First-principles data

Crystal, Space group, System, Method, Result
C2Si3, "R3m, #160", (0001) in-plane biaxial strain of -4.5%, rev-vdW-DF2, "density of states within about 0.2 eV of the Fermi level 0.124 states/eV per atom; energy relative to the unstrained cell 45.20 meV/atom; mean in-plane stress, positive in tension -16.89 GPa"
C3MoSi2, "Imm2, #44", -2.25% [100] uniaxial strain, r²SCAN, density of states within about 0.2 eV of the Fermi level 0.310 states/eV per atom
MnP-type PdSi, Pnma, +2.4% biaxial strain in the (010) plane, GGA-PBE, density of states within about 0.2 eV of the Fermi level 0.290 states/eV per atom
Ca2O6RuTa, "P4/mmm, #123", pressure: 12 GPa, GGA-PBEsol, density of states within about 0.2 eV of the Fermi level 0.300 states/eV per atom; spin polarisation near the Fermi level -19.19 %; largest spin moment on one atom 0.618 μB
Ag2AuIn, "Fm-3m, #225", pressure: 6 GPa, GGA-PBEsol, density of states within about 0.2 eV of the Fermi level 0.265 states/eV per atom; mean Fermi velocity 13.37 10⁵ m/s
simple cubic bismuth, "Pm-3m, #221", -, r²SCAN, density of states within about 0.2 eV of the Fermi level 0.517 states/eV per atom
body-centered cubic tungsten, -, -, r²SCAN, density of states within about 0.2 eV of the Fermi level 0.396 states/eV per atom; mean Fermi velocity 8.706 10⁵ m/s
LaGaAl2Sb4, Cm, -, r²SCAN, density of states within about 0.2 eV of the Fermi level 0.060 states/eV per atom